First-principles data

crystal & system & theory & remark & energy change from the stoichiometric interface (relative to F2 at 0 K, uncorrected) [eV per F added] \\
\hline
short-circuited TaN(111)/Pca2_1-Hf$_{0.5}$Zr$_{0.5}$O$_{2}$(001)/TaN(111) heterostructure with each electrode terminated by its Ta plane & 8-cation-layer single-domain film, chemically ordered alloy, rock-salt TaN electrodes strained to match it, abrupt interfaces, polarization relative to cubic fluorite, F-enriched top interface (1/2 atom added per outermost cation), polarized toward the top electrode & PBEsol on r2SCAN+rVV10 geometries & not checked against measurements; an electrode reconstructed; an electrode reconstructed in the reference capacitor; includes any change in the interface's reconstruction & -3.94 \\